{"compound": "amorphous InGaZnO4 with a low mass density of 5.24 g cm⁻³", "system": "Zn atom (bonded to 4 O; 3.79 Å from the defect) at an O vacancy holding one H (charge -1; as H on metal; the missing O was bonded to 1 In and 2 Zn; nearest metals In at 1.7 Å, Zn at 1.8 Å, Zn at 1.9 Å, Zn at 2.5 Å and Zn at 3.2 Å)", "method": "DFT-r2SCAN", "remark": "such values missed their lab check; a learned potential made the glass; metals trap two of the electrons, and in HSE06 such forms are almost never as stable as charge +1", "quadrupole coupling C_Q of ⁶⁷Zn [MHz]": -28.2, "field-gradient asymmetry η": 0.87}
{"compound": "amorphous gallium zinc oxide with an atomic Ga:Zn ratio of 2:1", "system": "Zn atom (bonded to 3 O; 3.57 Å from the defect) at interstitial H (charge +1; as a hydroxyl; nearest metals Ga at 2.4 Å, Ga at 2.5 Å, Zn at 2.8 Å, Zn at 2.9 Å and Zn at 3.3 Å)", "method": "DFT-r2SCAN", "remark": "such values missed their lab check; a learned potential made the glass; includes a lasting rearrangement of the glass", "quadrupole coupling C_Q of ⁶⁷Zn [MHz]": 59.0, "field-gradient asymmetry η": 0.19}